Computed values

palmierite-type Ba3Nb2O8, -2% isotropic strain within the (10-10) plane by HSE06+BSE → lowest direct exciton binding energy 1.218 eV, excitation energy of the lowest-lying bright excitonic state 5.180 eV, refractive index n at 589 nm with electron-hole interaction 1.997